Task: estimate the r²SCAN result for Pb2GeS4 [Ibam, orthorhombic].
Answer: density 4.80 g/cm³, energy above competing phases 88 meV/atom and cohesive energy 3.55 eV/atom

Task: estimate the r²SCAN result for CaZn3Ga2 [P6/mmm, hexagonal].
Answer: width of the hyperbolic range of photon energy 0.00 eV, chroma C* 3, lightness L* 88, redness a* 0.00, yellowness b* 3 and least plasma energy over polarisations 6.08 eV

Q: What does isotropic Eliashberg theory in PBEsol give for YbPdH3 [Pm-3m, cubic]?
A: The superconducting temperature by isotropic Eliashberg theory is 0.0 K.

Task: estimate the r²SCAN+rVV10 result for Lu4PtTe4 [P-43m, cubic].
Answer: width of the hyperbolic range of photon energy 0.00 eV, chroma C* 13, lightness L* 65, redness a* 9, yellowness b* 10 and least plasma energy over polarisations 3.69 eV

Q: What does r²SCAN give for CoRuAl2 [Fm-3m]?
A: The largest atomic moment is 0.61 μB, the magnetisation is 0.00 T, the size of the spin polarisation at Fermi level is 0.0 % and the lead of parallel spins over the best other order is -8 meV per magnetic atom.

Q: What does r²SCAN+rVV10 give for K5Au2AsO4 [P-42m, tetragonal]?
A: The energy of formation is -1.3 eV/atom.

In the lab, SrTa2O6 (orthorhombic, Pnma) shows a band gap of 4.4 eV.
Task: estimate the r²SCAN result for strontium metatantalate [P-31m, trigonal].
Answer: calculated least direct gap 4.95 eV

Task: estimate the r²SCAN result for bismuth niobate [I41/a, tetragonal].
Answer: density-of-states mass of the electrons 5.06 mₑ, electron mass in the lightest direction 0.84 mₑ, electron mass in the heaviest direction 10.41 mₑ, electrons' distance to the next band at their edge 0.51 eV, density-of-states mass of the holes 4.63 mₑ and hole mass in the lightest direction 1.11 mₑ

Experiment gives Ga2Te3 (F-43m) a formation enthalpy of -193 kJ/mol (298 K, calorimetry).
Task: estimate the r²SCAN result for Ga2Te3 [Cc].
Answer: energy of formation -0.4 eV/atom

Experiment gives BiB3O6 (α, C2) a static permittivity of 13.8 (single crystal, 298 K, component eps33, constant stress).
Task: estimate the HSE result for bismuth triborate [C2, monoclinic].
Answer: static permittivity 5

Q: What does r²SCAN+U give for nickel trifluoride [C2/c, monoclinic]?
A: The largest atomic moment is 1.00 μB, the magnetisation is 0.27 T and the size of the spin polarisation at Fermi level is 100 %.

Task: estimate the r²SCAN+rVV10 result for Sr2ZnN2 [I4/mmm, tetragonal].
Answer: net moment 0.0 μB/atom

Q: What does r²SCAN give for Li2NiGe2 [I41/amd, tetragonal]?
A: The volume is 14 Å³/atom.

Q: What does a calculation of masses (PBEsol's bands fitted to HSE06's, with spin-orbit coupling) give for ZrSeS [P3m1, trigonal]?
A: The complexity factor of the electrons in HSE06 is 5.4, the density-of-states mass of the electrons in HSE06 is 2.01 mₑ, the electron mass in HSE06, in the lightest direction is 0.49 mₑ, the electron mass in HSE06, in the heaviest direction is 2.09 mₑ, the least vertical distance from the electrons' band to the next, near its edge, in HSE06 is 2.31 eV and the assured complexity factor of the electrons in HSE06 is 5.4.

Task: estimate the phonons alone in PBEsol, at 300 K result for PaS [Fm-3m, cubic].
Answer: mean free path of electrons at 300 K 8.7 nm

Task: estimate the phonons alone in r²SCAN, at 300 K result for B19 MoPt.
Answer: mean free path of electrons at 300 K in r2SCAN 6.7 nm